DFT (r2SCAN) gives interstitial H near the interface of SiO2 on the polar faces of 4H-SiC (model 3) (1.7 Å into the 4H-SiC from interface 1, the Si face, (0001), of 4H-SiC against SiO2, bonded to 1 C at charge +1, bonded to 3 Si at charge -1) (remark: one site in one model; a metastable level in HSE06; the same calculation in HSE06 missed its lab check) a transition level above valence band of 4H-SiC (+1/0) of 1.95 eV and a transition level above valence band of 4H-SiC (0/-1) of 1.19 eV.